formula & theory & remark & Si–F distance in the transition state, breaking bond [Å] & net charge on the adsorbate at the saddle point (Bader partitioning) [e] & zero-point energy correction to the forward activation energy [eV] \\
\hline
the reaction SiHF3* → SiHF2* + F* on Ni/Si-terminated NiSi(010) (axes b < a < c) & rev-vdW-DF2 & the saddle has no imaginary mode on a rigid slab & 1.99 & -0.61 & -0.03 \\
dissociation of adsorbed SiF3N(CH3)2 into SiF2N(CH3)2* and F* on Si-terminated t-WSi2(112) (tetragonal) & rev-vdW-DF2 & the saddle has no imaginary mode on a rigid slab & 1.74 & -0.80 & -0.03 \\